Within r2SCAN with HSE06 band edges, a vacancy on the Bi sublattice (V$_{Bi}$) in Bi$_{4}$Ta$_{2}$O$_{11}$ (space group P-1) (Wyckoff 2i, x = 0.26, y = 0.37, z = 0.02, growth conditions giving the defect its lowest formation energy) is found to have a formation energy at the VBM for charge state -3 of 6.69 eV.

Within r2SCAN with HSE06 band edges, H in an interstitial position (H$_{i}$) in chalcopyrite BeSnAs$_{2}$ (at the chemical potential limit most favorable to the defect) is found to have a formation energy at the VBM for charge state +1 of 1.31 eV, a formation energy at the VBM for charge state 0 of 2.50 eV and a formation energy at the VBM for charge state -1 of 2.98 eV.

F_Te in MgCu2SiTe3S (space group Cm) (site 4b at 0.13 0.24 0.74, in the growth that favours it most) was studied in r2SCAN+rVV10 with HSE06 band edges, where its formation energy at the VBM for charge state +1 equals 1.57 eV and its formation energy at the VBM for charge state -1 equals 3.31 eV.

Substitutional vanadium on the Cd site in HgCd$_{2}$SeS$_{2}$ (space group Cmc2$_{1}$) (at the chemical potential limit most favorable to the defect) was studied in r2SCAN+rVV10 with HSE06 band edges (remark: further charges may be stable), where its formation energy at the VBM for charge state +3 equals -0.49 eV, its formation energy at the VBM for charge state +2 equals -0.39 eV and its formation energy at the VBM for charge state +1 equals -0.12 eV.